1. TiMoZrTe6 (#146): r²SCAN+rVV10 atomic volume 28 Å^3/atom